DFT results

crystal; symmetry; case; method; remark; result
orthorhombic Si7C; Pmm2; -; DFT-LDA; -; V/N 16.9 Å^3/atom
rhombohedral MgCdSi2S6; R3; -; WC; doubtful: it includes the strain energy of another functional's geometry; mixing enthalpy with respect to R-3 MgSiS3 and R-3 CdSiS3 2.502 meV atom⁻¹
monoclinic Pd4Si3Ge; Pm; -; r²SCAN+SOC; -; mean density of states in a window of roughly ±0.2 eV centred on E_F 0.231 states/eV per atom
tetragonal Hf2PdAg; P4/mmm; -; GGA-PBEsol; -; formation energy from the elements -0.28 eV per atom
monoclinic CaLaZnTaO6; Cm; -; SG4; -; "mean electronic dielectric constant ε_∞ 4.896; mean long-wavelength refractive index 2.213"
tetragonal Ta2WV; P4/mmm; -; optB88-vdW; -; V/N 16.4 Å^3/atom
Ca2HgO3; R-3m; -; PET-OMat-S+D3(BJ) (machine-learned potential); -; lowest ω_opt(Γ) (< 0 if imaginary) 104.3 cm-1
orthorhombic LaAuS2; Pnnm; -; HSE; -; formation energy from the elements -1.55 eV per atom
tetragonal BaGa4Al3; P4/mmm; -; vdW-DF-C09; -; formation energy from the elements -0.28 eV per atom
tetragonal In4N2PAs; I-4; +1.5% biaxial strain in the (001) plane; r²SCAN; -; lowest ω_opt(Γ) (< 0 if imaginary) 74.76 cm-1
rhombohedral Ga3BP4; R3m; -; rVV10; -; V/N 18.8 Å^3/atom
cubic LaYInZn; F-43m; -; GGA-PBEsol; -; lowest ω_opt(Γ) (< 0 if imaginary) 93.87 cm-1